According to PET-OMat-S (machine-learned potential), neutral N in an interstitial position in Ni2PtCo in I-4m2 (relative to the pure elements, supercell of 32 atoms) has a defect formation energy of 0.98 eV. According to r²SCAN, Ru4WTi5 in P4/mmm has an average volume per atom of 14.7 Å³/atom. According to r²SCAN, a neutral Pd self-interstitial in Pd2O3 (palladium(III) oxide) in Cmmm (Pd-rich limit, 30-atom supercell) (remark: doubtful: two programs disagree under PBEsol) has a defect formation energy of 2.62 eV. According to r2SCAN+SOC, ZnTi6As2 in P31m has a DOS within ~0.4 eV of EF of 0.706 states/eV per atom.